With r2SCAN+rVV10, we obtain for tetragonal TiRh2Ni [P4/mmm, no. 123] a cell volume per atom of 13.0 Å³/atom.

Calculations on tetragonal CsN3 [P4/mmm, no. 123] with MS1 yield a cell volume per atom of 23.8 Å³/atom.